First-principles data

compound	space group	system	method	remark	result
PdCd	P4/mmm, no. 123	-	RPBE	not checked against measurements	spin-summed Fermi surface area 24.8 Å⁻²; mean Fermi velocity vF 11.4 ×10⁵ m/s; g(EF), electronic density of states per atom at the Fermi level 0.260 states/(eV atom)
pair of neutral Sb and Bi atoms in vacuum	-	most stable electronic state found, E = 0 for the dissociated atoms	scalar-relativistic Hartree-Fock	not checked against measurements; lacks spin-orbit coupling, which matters here	E_int at R = 2 Å 5.896 eV; E_int at R = 2.2 Å 2.065 eV; E_int at R = 2.4 Å 0.384 eV
reaction Ru(dmbd)(CO)3(g) + 15 H2O(g) → Ru(s) + 9 CO2(g) + 20 H2(g)	-	dmbd: 2,3-dimethylbutadiene	ωB97M-V with measured sublimation enthalpies	this method missed its lab check	ΔrH(298 K) 5.68 eV
Mg-doped polar orthorhombic HfO2 (Pca2₁) with Mg on 3.12% of cation sites and charge-compensating vacancies on 1.56% of O sites	-	(001)-oriented film at -1% biaxial strain, single Hf31MgO63 special quasirandom structure	r²SCAN+rVV10	-	density ρ 10.436 g/cm³; effective polar vibrational mode frequency 319 cm⁻¹
dried amorphous SiO2, with strained, exposed Si and 1.4 free OH per nm²	-	surface Si atom (bonded to 3 O, and to Cl of the adsorbate; 1.2 Å below the adsorbate-free surface's top heavy atom) beside reacted AlCl3 (split into AlCl2 (on O) and Cl (on Si)), coverage 0.69 per nm²	r²SCAN+rVV10	one small patch, and a learned potential made the glass; the surface is metastable, as it has a lower form; other products may be lower	minimum Si–O bond length 1.62 angstrom; longest Si–O bond 1.65 angstrom; Si–Cl bond length to the adsorbate 2.02 angstrom
zinc blende GaN co-doped with 8.33% Mg and 8.33% Hf on the cation sites	-	σ = 0, single SQS configuration, Ga40Mg4Hf4N48	HSE06 on r²SCAN+rVV10 geometries	this method missed its lab check	theoretical energy band gap (counting any defect levels) 2.90 eV
Si(100)-(2×1) slab fully H-capped at the dimers, one H per dimer atom	-	etch step (*Si)SiF3 + HCl(g) → *SiH + SiClF3(g) (HCl breaking the last Si-Si back bond; once the site has reacted with 2 HF), simulation cell with a 1.18 nm² cross-section parallel to the surface	transition-state theory on r²SCAN+rVV10	this method missed its lab check on barriers; a lower path may exist; other bonds change too	lg(r/s⁻¹) per free surface site at 25 °C, starting from the gas at a pressure of 1 Torr -23.5; lg(r/s⁻¹) per free surface site at 250 °C, starting from the gas at a pressure of 1 Torr -12.3; lg(r/s⁻¹) per free surface site at 600 °C, starting from the gas at a pressure of 1 Torr -6.2; log10 k_ads→TS (s⁻¹) at 25 °C, adsorbed state as reactant -17.1; log10 k_ads→TS (s⁻¹) at 250 °C, adsorbed state as reactant -4.9
bare tungsten(110)	-	tetrakis(dimethylamido)hafnium adsorbed on a full inhibitor layer of trichloro(propyl)silane (bound by Si(nPr)Cl3 → SiC3H7* + 3 Cl*; 1.3 per nm²), cell footprint 1.48 nm²	transition-state theory on rev-vdW-DF2//r²SCAN+rVV10	not checked against measurements; the inhibitors move aside, over an unknown barrier; with estimated vibrations	activation energy of non-dissociative desorption at 250 °C (Arrhenius) 1.24 eV; log10 of the rate coefficient for molecular desorption in s⁻¹ at 150 °C 8.9; log10 of the rate coefficient for molecular desorption in s⁻¹ at 250 °C 11.7